SiF2(CH3)2* on Pt(111) | rev-vdW-DF2 | zero-point energy change on adsorption -0.01 eV | net Bader charge on the adsorbate -0.02 e | work function change on adsorption (one adsorbate per 1.29 nm²) 0.00 eV | highest harmonic wavenumber of the adsorbate 3029 cm-1
bare (010) surface of NiSi (space group Pnma, b < a and b < c), O atom (bonded to H and C, and to Si of the surface) of intact adsorbed tBuOH, adsorbed at a surface density of 0.89 × 10¹⁴ per cm² | RPBE ΔSCF on r2SCAN+rVV10 geometries (remark: not checked against measurements; the thin slab distorts; the surface is metastable, as it has a lower form) | core-level O 1s binding-energy shift (relative to O bonded to H and C in gaseous tBuOH, after adding the adsorbate-free surface's work function) -0.07 eV
orthorhombic hafnia (HfO2) [Pca21], lanthanum substitutional on hafnium next to a silicon substitutional on hafnium, charge 0, spin 1/2, about C1 symmetry, nucleus: Hf with 7 O at 2.05 to 2.31 Å, 2.16 Å from the atom with the most spin | PBEsol on HSE06 geometries (remark: a lower, rearranged state exists; the electron may be partly the host's own; the isotropic part lacks core polarization) | isotropic ¹⁷⁷Hf hyperfine coupling a -3.79 MHz | axial ¹⁷⁷Hf hyperfine coupling b (A∥ = a + 2b) 2.18 MHz
thermal ALD of HfSi on Si-terminated HfSi(210) (axes b < c < a) from Hf(CH3O)(MeCp)2(CH3), then SiHCl3, then H2, doses: 10 Pa for 2 s then 100 Pa for 10 s then 100 Pa for 10 s, with 5 s purges | a mean-field microkinetic model on RPBE//rev-vdW-DF2 (worse than guessing on published processes) (remark: this model missed its lab check; the model has no sink for the precursor's carbon, so any that stays limits growth; some by-products' volatility is assumed; no growth of HfSi; that may be false, as this functional puts deposition too far uphill; the amount may depend on the film's assumed reach) | net Hf growth per cycle (300 °C) 0.00 atoms/nm² | net Si growth per cycle (300 °C) 0.00 atoms/nm²
gaseous SiH2F(NsBu2), name: (di-sec-butylamino)fluorosilane | G0W0@ωB97X-D3(BJ)//ωB97X-D3(BJ) (remark: not checked against measurements) | binding energy of occupied level 22 (counted from the highest, with levels of like energy grouped) 20.8 eV | binding energy of occupied level 23 (counted from the highest, with levels of like energy grouped) 21.2 eV | binding energy of occupied level 24 (counted from the highest, with levels of like energy grouped) 23.3 eV | binding energy of occupied level 25 (counted from the highest, with levels of like energy grouped) 24.3 eV | binding energy of occupied level 26 (counted from the highest, with levels of like energy grouped) 25.4 eV | binding energy of occupied level 27 (counted from the highest, with levels of like energy grouped) 28.0 eV
Ga-Zn-O in the amorphous phase (Ga:Zn at. ratio 1:1), Ga atom (bonded to 4 O; 3.48 Å from the defect) at an O vacancy holding two H (charge 0; as two H on metals; the missing O was bonded to 2 Ga and 1 Zn; nearest metals Ga at 1.7 Å, Ga at 2.0 Å, Zn at 2.4 Å, Zn at 3.0 Å and Zn at 3.3 Å) | r²SCAN (remark: not checked against measurements; a learned potential made the glass; with the core hole its sign may differ) | initial-state Ga 1s binding-energy shift (relative to its element's mean in the defect-free film) -0.17 eV | initial-state Ga 1s binding-energy shift (relative to the same atom without the defect) -0.29 eV
dissociation of TaF5* into TaF4* and F* on the Al-terminated Al3Ta(110) surface precovered with 17.2 Al atoms/nm², supercell area of 1.4 nm² | RPBE//rev-vdW-DF2 | energy of the transition state relative to the gas-phase reactant 0.56 eV | energy of the transition state less that on the clean surface, both relative to the gas 1.37 eV
trigonal ditungsten carbide (W2C) [P-31m], magnesium in an interstitial position | optB86b-vdW on r2SCAN geometries (remark: not checked against measurements) | solution energy (against bulk Mg) 5.42 eV
Q³ α-cristobalite SiO2(101) surface (4.9 SiOH nm⁻²), band of the O-H stretch of weakly hydrogen-bonded OH bonded to Si (one mode per cell) at the reacting site before the step La-O-H* + Hf(NMe2)4 → La-O-Hf(NMe2)3* + HNMe2 (earlier: LaCp3 binds at O-H and loses Cp as CpH, then H2O replaces the grafted group's Cp with OH, releasing CpH (twice)), 1.6 nm² surface cell | rev-vdW-DF2 (remark: not checked against measurements; other bonds also changed, which the equation doesn't show) | infrared intensity (per cell, field normal to the surface) 13 km/mol
amorphous InGaZnO4 (cooled at 3 K/ps), O atom (bonded to 2 Ga and 2 Zn at 1.88 to 2.09 Å), defect-free, quenched sample 6 | r²SCAN (remark: such values missed their lab check; a learned potential made the glass) | quadrupole coupling C_Q of ¹⁷O 1.76 MHz | field-gradient asymmetry η 0.78
unsupported orthorhombic TiO2(110) film (α-PbO2 type, Pbcn, 4 cation layers), hkl in the 4.5 × 5.5 × 4.9 Å cell setting, 2 H2O/35 Å² adsorbed on each face | r2SCAN on r2SCAN+rVV10 geometries (remark: not checked against measurements; sensitive to the arrangement of H) | magnitude of the difference between its faces' vacuum levels 0.01 eV
(Be, Hf) co-doped layered hexagonal AlN with 25% Be and 25% Hf on the cation sites, layers held flat, fully relaxed Al24Be12Hf12N48 supercell, one special quasi-random structure | HSE06 on r2SCAN+rVV10 geometries (remark: not checked against measurements) | energy relative to the wurtzite phase 147.1 meV per formula unit
CH3C(CH)OH adsorbed on Ir(100) | optB88-vdW//rev-vdW-DF2 (remark: the same calculation in rev-vdW-DF2 missed its lab check) | formation energy (against CH4(g), H2O(g) and H2(g)) 1.88 eV
amorphous In-Ga oxide (In:Ga = 1:2), O atom (neighbours Ga at 1.90 Å (which has 4 O), Ga at 1.95 Å (4 O), Ga at 2.16 Å (5 O), In at 2.29 Å (6 O); 2.85 Å from the defect) at an O vacancy holding one H (charge -1; as H on metal; the missing O was bonded to 1 In and 2 Ga; nearest metals Ga at 1.5 Å, In at 1.6 Å, Ga at 2.3 Å, Ga at 3.3 Å and In at 3.4 Å) | r²SCAN (remark: not checked against measurements; a learned potential made the glass; metals trap two of the electrons, and in HSE06 such forms are almost never as stable as charge +1; without the cell's charged background, about 0.2 eV higher per unit of positive charge; with the core hole its sign may differ) | initial-state O 1s binding-energy shift (relative to its element's mean in the defect-free film) 0.72 eV | initial-state O 1s binding-energy shift (relative to the same atom without the defect) 0.76 eV
ligand-exchange pathway from TaF5 + BBr3 to TaBrF4 + BBr2F in the gas phase | ωB97M-V//ωB97X-D3(BJ) | Eckart tunneling factor at the highest transition state (100 °C) 1 | Eckart tunneling factor at the highest transition state (200 °C) 1 | Eckart tunneling factor at the highest transition state (300 °C) 1 | Eckart tunneling factor at the highest transition state (400 °C) 1
3C-gallium phosphide, silicon substitutional on gallium next to a tellurium substitutional on phosphorus, charge +1, spin 1/2, about C3v symmetry, nucleus: P with 4 Ga at 2.36 to 2.37 Å, 5.88 Å from the atom with the most spin, mean of 6 alike | DD-PBE0 on HSE06 geometries (remark: this charge is never the stable one; rough, as it's sensitive to the k-mesh; the isotropic part lacks core polarization) | isotropic ³¹P hyperfine coupling a 18.3 MHz | axial ³¹P hyperfine coupling b (A∥ = a + 2b) 1.08 MHz
tetragonal ordered In0.5Al0.5P [P-4m2], iron in an interstitial position, dopant-favourable growth limit, μ_Fe − μ_Fe(elemental) = -0.14 eV | r2SCAN with HSE06 band edges (remark: a lower state may be missing; not checked against measurements) | formation energy with Fermi level at valence band top (charge +2) 0.34 eV | formation energy with Fermi level at valence band top (charge +1) 1.01 eV | formation energy with Fermi level at valence band top (charge 0) 2.56 eV | formation energy with Fermi level at valence band top (charge -1) 4.96 eV | formation energy with Fermi level in mid gap 2.14 eV
clean monoclinic ZrO2(-111) slab, C atom (bonded to H, 2 C and Zr; one of 5 alike) of intact adsorbed ZrCp(NMe2)3, adsorbed at a surface density of 0.75 × 10¹⁴ per cm² | HSE06 ΔSCF on r2SCAN+rVV10 geometries (remark: its lab check passed, but had no case like this) | core-level C 1s binding energy (from the vacuum level of the adsorbate-free surface, calibrated to one measured line) 290.23 eV
ZB gallium arsenide, silicon substitutional on arsenic next to an arsenic monovacancy, spin-polarized, total moment 1 μB at charge state -1 and 0 μB at charge state -2, not the lowest-energy structure but a metastable one at charge state -1 | r²SCAN (remark: one charge is never the lowest (negative U); the pair isn't bound at some charges; such values missed their lab check) | relaxation energy (charge -1, from the geometry of charge -2) 0.48 eV | relaxation energy (charge -2, from the geometry of charge -1) 0.50 eV
Ta2AlC [P63/mmc], Pt migration by the interstitial mechanism | r²SCAN | magnetic moment of Pt (at the transition state) 0 μB | relaxation volume (at the transition state) 14.4 Å³ | shortest Pt-Al distance (at the transition state) 2.30 Å | shortest Pt-Ta distance (at the transition state) 2.58 Å
Ga-site-doped GaAs (F-43m) with 6.9×10²⁰ Zr atoms per cm³ (3.12% of that sublattice), periodically doped with neutral impurities, r2SCAN cell parameters from before doping, excluding SOC | LAK on r2SCAN geometries (remark: not checked against measurements) | calculated change in the band gap on doping (between the host-like band edges) 0.128 eV
surface-bound Ti(CH3CH(CH2)O) on the silicon/titanium-terminated (0001) facet of Ti5Si3 | r2SCAN+rVV10//rev-vdW-DF2 (remark: the same calculation in rev-vdW-DF2 missed its lab check; run without spin, with rev-vdW-DF2's change with spin added) | formation energy (against Ti(s), CH4(g), H2O(g) and H2(g)) -0.26 eV
oxygen interstitial (O_i) in a-In-Ga-Zn-O with In:Ga:Zn = 5:1:6, average over sites | HSE06 (remark: a learned potential made the glass; not checked against measurements; it may sooner change its charge at most sites; a lower hop is often missed) | lowest single-hop barrier (charge 0, the O-O bond passes to another pair of O) 1.47 eV
amorphous In-Zn oxide (In:Zn = 1:1), In atom (bonded to 6 O; 3.93 Å from the defect) at an O vacancy with one H 2.3 Å away (charge -1; as H on metal; the missing O was bonded to 1 In and 3 Zn; the metals nearest to the vacant site are In at 1.5 Å, Zn at 1.7 Å, Zn at 1.9 Å, Zn at 2.4 Å and Zn at 3.4 Å) | HSE06 on r2SCAN geometries (remark: such values missed their lab check, which had only other elements; a learned potential made the glass; it may ionize in a larger cell; metals trap two of the electrons, and in HSE06 such forms are almost never as stable as charge +1) | quadrupole coupling C_Q of ¹¹⁵In 113 MHz